DFT results

Formula  Symmetry  System  Theory  Cost of the cheapest exchange of two atoms by a learned potential, in cells that it relaxed and DFT didn't [eV]  Height of the lowest other order in the smallest cells, or in any if it lies clearly below the crystal, by a learned potential, in cells that it relaxed and DFT didn't [meV per atom]
Cs2Cd5SnSe8  C2/c  pair: Cd Sn  a learned potential  0.42  0.0
AlBiBa2Te3Se2  Pnma  pair: Se Te  a learned potential  -0.03  -1
LiNaB2C2  P6_3/mmc  pair: Li Na  a learned potential  0.71  5
ScHfN2  R-3m  pair: Hf Sc  a learned potential  -0.03  -9
ReTaSi4  P4/mmm  pair: Re Ta  a learned potential  -0.26  -17
TiTa3  Fm-3m  pair: Ta Ti  a learned potential  -0.16  -29
Pd3CuO4  Pmna  pair: Cu Pd  a learned potential  0.09  1